SrAg2SiS4 in I222 / r2SCAN+rVV10 / shear modulus of elasticity: 21 GPa / tensile modulus: 56 GPa
LiSbS2 in Pnma / hybrid DFT (HSE06) / calculated min. direct gap: 2.34 eV / calculated band gap including spin-orbit coupling: 2.31 eV / mass density: 3.61 g/cc / decomposition energy ΔE_d (compound minus competing phases): -13 meV per atom